Ti₆RhGa [Amm2] by r2SCAN => bulk resistivity times mean free path along the axis where the product is largest 50.6 ×10⁻¹⁶ Ω m²
Li₃CuNi₂O₆ [C2/m] by r²SCAN+U shifted to the HSE06 gap => calculated blueshift of the absorption onset from the bandgap 0.27 eV, direct absorption onset at α = 10 μm⁻¹ 2.45 eV, optical absorption coefficient for vertical transitions at a wavelength of 589 nm 0.00 per μm, ideal solar cell efficiency for a 0.5 μm thick absorber with direct absorption only 13.3 %
Mg5CuZn4 [P4/mmm] by r2SCAN => 11 component of the elastic stiffness tensor in Voigt notation 72.2 GPa, 12 component of the elastic stiffness tensor in Voigt notation 55.7 GPa, 13 component of the elastic stiffness tensor in Voigt notation 56.7 GPa, 33 component of the elastic stiffness tensor in Voigt notation 66.6 GPa, 44 component of the elastic stiffness tensor in Voigt notation 55.2 GPa, 66 component of the elastic stiffness tensor in Voigt notation 56.5 GPa
Sr₂TaIr₄Ge₃ [P4̄m2] by r2SCAN => reflectance at a wavelength of 450 nm 46 %, reflectance at a wavelength of 550 nm 40 %, reflectance at a wavelength of 633 nm 50 %, reflectance at a wavelength of 650 nm 51 %
Rb₂PmYSe₄ [P2/m] by r²SCAN+rVV10 => b-axis electron effective mass 0.47 m₀, conduction-band effective mass along a 0.52 m₀, electron effective mass perpendicular to the ab plane 0.73 m₀
C14H16Cl2PtS2 [P-1] by r²SCAN+rVV10 shifted to the HSE06 gap => direct absorption onset at α = 1 μm⁻¹ 4.56 eV, calculated blueshift of the absorption onset from the bandgap 0.64 eV, direct absorption onset at α = 10 μm⁻¹ 4.77 eV, optical absorption coefficient for vertical transitions at a wavelength of 589 nm 0.00 per μm, ideal solar cell efficiency for a 0.5 μm thick absorber with direct absorption only 0.0 %
La₂Ni₃Ga₂ [Cmcm] by r2SCAN => reflectance at a wavelength of 450 nm 53 %, reflectance at a wavelength of 550 nm 55 %, reflectance at a wavelength of 633 nm 56 %, reflectance at a wavelength of 650 nm 57 %
Ba6Sr3Pt [Cmcm] by r2SCAN => volume per atom 58.0 A^3/atom
BaAgScS₃ [Cmcm] by r2SCAN => 4d orbital population per Ag atom (occupied states) 9.7, band center ε_4d − E_VBM of occupied Ag states -4.02 eV, 5p orbital population per Ba atom (occupied states) 6.0, band center ε_5p − E_VBM of occupied Ba states -12.74 eV, 3d orbital population per Sc atom (occupied states) 1.6, 3p orbital population per S atom (occupied states) 5.1
KTaSiS₅ [P1̄] by r2SCAN => energy above the convex hull 0.0 meV atom⁻¹, cohesive energy E_c 4.66 eV atom⁻¹, crystallographic density D_x 3.46 g/cm³, formation energy E_f calculated with spin–orbit coupling (SOC) -1.130 eV atom⁻¹
La₃CoGe₂ [Pnma] by r2SCAN => site-projected magnetic moment of Co 1.29 μB
Cr₂O₃F [Imma] by r²SCAN+U => average net Bader charge per Cr atom 2.02 e, average net Bader charge per O atom -1.10 e, average net Bader charge per F atom -0.73 e
Sr₃Ir₄Sn₁₃ [Pm3̄n] by r2SCAN => mean Bader basin volume V_Bader of Sr 18.4 Å^3, mean Bader basin volume V_Bader of Ir 24.8 Å^3, mean Bader basin volume V_Bader of Sn 25.1 Å^3
FeNi5Sb [P4/mmm] by r2SCAN => volume per atom 12.9 A^3/atom
Sm₂O₂Se [P3̄m1] by r2SCAN => electron effective mass in the ab plane 0.56 m₀, electron effective mass m_e* along the c direction 0.80 m₀
Li₆AuCd₅ [Immm] by r2SCAN => CIELAB lightness L* 92, CIE a* 1, CIE b* -1, chroma C* 2
Ni2Sb [P4/nmm] by r2SCAN => E_f -0.12 eV atom⁻¹
La₃YTi₄O₁₄ [R3̄m] by r2SCAN => bulk modulus B_0 192 GPa
La₃Ir₂Cu₃ [Cmcm] by r2SCAN => E_f -0.44 eV atom⁻¹
Pb₂SnGeS₅ [Cmc2₁], Sn-119 Moessbauer spectrometry by r²SCAN+rVV10 => Sn IS vs. CaSnO₃ or SnO₂ 3.47 mm/s, ΔE_Q(Sn) 0.99 mm/s, electric field gradient V_zz at Sn -11.9 ×10²¹ V/m², electric field gradient asymmetry η at the tin nucleus 0.04
Nb₈Ga [Fmmm] by r2SCAN => shortest Nb–Nb distance 2.79 Å, minimum Nb–Ga interatomic distance 2.84 Å
PdZrTe₃ [P2₁/m] by r²SCAN+rVV10 => volume per atom 27.4 A^3/atom
RbErO2 [R-3m] by r2SCAN (remark: 4f levels left out) => band-gap shift per unit pressure 10.1 meV/GPa, calculated derivative of the band gap with respect to ln V -0.93 eV, calculated a_V (lowest direct gap) -0.37 eV, hydrostatic bulk modulus 92.2 GPa
BaMg₄Ge₂Si [P4/mmm] by r2SCAN => electric field gradient V_zz at Ba 7.11 ×10²¹ V/m², electric field gradient asymmetry η at the barium nucleus 0.00, Ba quadrupolar coupling constant C_Q (absolute value) 40.6 MHz, position of the highest-frequency peak in the barium NQR spectrum 20.3 MHz, electric field gradient V_zz at Mg 0.18 ×10²¹ V/m², electric field gradient asymmetry η at the magnesium nucleus 0.50